Simulation summary

ZrAuIn in F-43m, no. 216 was studied in r²SCAN, for one domain at 0 K, where its abs(d_33) equals 0.0 pC/N.
AgCrO4 in P-1, no. 2 was studied in HSE06 hybrid DFT, where its formation energy equals -0.88 eV atom⁻¹.
Within r2SCAN meta-GGA, the (0001) surface of Pr5Sn3 in P63/mcm is found to have a surface energy per unit area of 0.83 J/m^2.
Within r2SCAN meta-GGA, Pr2Co2SnC in Immm is found to have a shear elastic modulus of 34 GPa and a Young modulus of 91 GPa.